Computed values

DFT-r2SCAN gives a Sc2Te3(11-20) slab (space group R-3, #148) (t_film = 10.6 Å) an ionization energy of 5.74 eV.
DFT-r2SCAN gives Se replacing N (Se_N) in pyrite-type GeN2 (1-in-16 replacement) a substitution energy of 6.33 eV.
DFT-PBEsol gives PbSnPd4 (space group Pmn21, #31) a volume of 17.0 Å³/atom.
DFT-r2SCAN gives In substituting for Tl (next to 2 At and 4 Br) in Tl4Br3At (space group Cmmm) (1 in 16) a lattice constant a of 9.589 Å, a lattice constant b of 13.63 Å, a lattice constant c of 4.829 Å, a mean distance from the doped site to its 6 nearest neighbours of 3.391 Å and a change in volume per atom of -0.137 %.
DFT-PBEsol predicts that the (100) surface of BaPd2Al (space group Pmmn) (6.5 Å film) has a work function of 3.27 eV.
optB88-vdW gives K replacing Ba (K_Ba) in Pd5Ba (space group P6/mmm, #191) (1-in-6 replacement) a density of states within about 0.4 eV of the Fermi level of 0.905 states/eV per atom.
DFT-HSE06 predicts that a SrO2(100) slab (space group Cmcm, #63) (t_film = 10.3 Å) has a mean distance to the nearest neighbour of 1.803 Å, a distance between the film's outermost nuclei of 8.966 Å and a shortest distance between two atoms of 1.473 Å.
DFT-PBEsol gives a neutral O vacancy (site 2 of 2) in Mg2PtGaO6 (space group R3) (40-atom cell, from the pure elements) a formation energy of 2.28 eV.